cubic CoSi2 [Fm-3m], Rh in an interstitial position / r2SCAN meta-GGA (remark: not checked against measurements) / ΔEf relative to the most stable Rh site (Co-rich limit set by E_f = 0 for a native defect) 0.25 eV / ΔEf relative to the most stable Rh site (Si-rich limit set by E_f = 0 for a native defect) 1.19 eV / defect formation energy relative to the lowest-energy Rh site, with chemical potentials halfway between their extremes 0.72 eV
gas-phase dissociative electron attachment e⁻ + SiF4(NHMe2) → SiF3(NHMe2) + F⁻ / ωB97M-V//ωB97X-D3(BJ) (remark: not checked against measurements) / thermochemical onset at 0 K 3.52 eV